GGA-PBEsol run on rhombohedral Ag₄CaP₂ (space group R3̄m) finished: formation energy = -0.29 eV/atom
HSE run on orthorhombic TiZrSi₂ (space group Amm2) finished: V/N = 16.1 Å³/atom
PET-MAD-S 1.6 (machine-learned potential) run on hexagonal TiHfP (space group P6̄2m) (remark: without LO-TO splitting) finished: highest-frequency Γ mode without LO–TO splitting = 409 cm^-1
DD-PBE0 run on tetragonal AlScN₂ (space group P4/mmm), at 6 GPa finished: theoretical Eg^dir = 1.308 eV
r2SCAN+rVV10 run on 1T-VSe₂ finished: magnetic moment per atom = 0.36 μ_B/atom
r²SCAN run on orthorhombic InLi₂Cl₃ (space group Immm) finished: CBM effective mass = 0.56 m₀
r²SCAN run on Sr2HfO4 (space group Pbam), +1.5% biaxial strain in the (001) plane finished: lowest ω_opt(Γ) (< 0 if imaginary) = 59.21 cm^-1
r²SCAN run on tetragonal Ni₂V₃ (space group I4/mmm), -1% [001] uniaxial strain finished: lowest ω_opt(Γ) (< 0 if imaginary) = 114.9 cm^-1